DFT results

ZrTiSi2 (No. 26) by DFT-LDA (remark: doubtful: it includes the strain energy of another functional's geometry) → formation energy from the elements -0.91 eV per atom
MgHgS2 (P-4m2), neutral Mg interstitial, 32-atom cell by HSEsol → calculated widest band gap in the vicinity of the Fermi level 1.062 eV, calculated energy gap between occupied and unoccupied states 0.811 eV